Calculated properties

Q: What does r2SCAN meta-GGA give for Ca15 Po1 S14 (P-3m1)?
A: The V/N is 24 Å³/atom.

Task: estimate the r²SCAN+rVV10 result for Cl38 F1 H1 K7 Na1 Pb1 Sn7 Sr8 (P1).
Answer: V/N 26 Å³/atom

Task: estimate the r²SCAN+rVV10 result for Ag1 Sm1 Te2 (P2_1/c).
Answer: V/N 28 Å³/atom

Task: estimate the r²SCAN+rVV10 result for Ba1 Cu1 P1 (P6_3/mmc).
Answer: V/N 23 Å³/atom

Task: estimate the r²SCAN+rVV10 result for Bi1 F3 O3 Sr1 Ti1 (Pc).
Answer: V/N 13 Å³/atom

Task: estimate the r²SCAN+rVV10 result for B2 Ca3 N4 (Pm-3m).
Answer: V/N 14 Å³/atom

Task: estimate the r2SCAN meta-GGA result for Mg7 O12 Zn5 (P4/mmm).
Answer: V/N 9 Å³/atom

Task: estimate the r2SCAN meta-GGA result for LaGdO3 (Pnma).
Answer: V/N 16 Å³/atom